Computed values

Q: What does HISS give for VTiGe in I4/mmm, tetragonal?
A: The electronic density of states near the Fermi level (within about 0.4 eV) is 0.423 states/eV per atom.

Q: What does DFT (r2SCAN) give for neutral interstitial Ar in Au5Ba2Ge3 in P-4m2, tetragonal (30-atom cell)?
A: The maximum atomic displacement in the host lattice is 1.141 angstrom.

Q: What does DFT (PBEsol) give for a (110)-oriented surface of PdRh2Ru in P4/mmm, tetragonal (7.6 Å film)?
A: The work function Φ is 5.1 eV.

Q: What does hybrid DFT (HSE06) give for Zn2IrMg in I4/mmm, tetragonal (remark: doubtful: it includes the strain energy of another functional's geometry)?
A: The heat of formation is -0.3 eV/atom.

Task: estimate the optB86b-vdW result for a (110)-oriented surface of BiAgSr2 in Fm-3m, cubic (14.0 Å film) (remark: doubtful: it includes the strain energy of another functional's geometry).
Answer: surface energy per unit area 0.6 J m⁻²

Task: estimate the vdW-DF3-opt1 result for a (100)-oriented surface of Bi2ZnCaBa in Cmc2_1, orthorhombic (7.1 Å film).
Answer: ionization potential 3.7 eV

Q: What does hybrid DFT (HSE06) give for Fe3Si in P63/mmc?
A: The theoretical E_g is 0.0 eV.
In experiments on Fe3Si (Fm-3m), the band gap is 0 eV (metallic, no gap).

Q: What does r²SCAN+D3(BJ) give for Bi substituting for Se (next to 1 Se) in AsSe2 in C2/m (1 in 24)?
A: The ΔE_sub is 0.5 eV.

Task: estimate the DFT (r2SCAN) result for a (010)-oriented surface of CsAsH in C2/m, monoclinic (14.1 Å film).
Answer: electron affinity (EA) 2.0 eV

Task: estimate the PET-OMat-S (machine-learned potential) result for PtCoMn4 in P21/m.
Answer: heat of formation -0.1 eV/atom

Q: What does PBEsol+DMFT give for a (110)-oriented surface of BiFeBa2O6 in Fm-3m, cubic (11.7 Å film) (remark: not the ground state)?
A: The largest paramagnetic-state d-shell local moment at long times is 3.342 μB and the largest instantaneous d-electron local moment is 3.553 μB.

Task: estimate the mBEEF result for Ca2SiTeSe3 in Amm2, orthorhombic.
Answer: heat of formation -1.2 eV/atom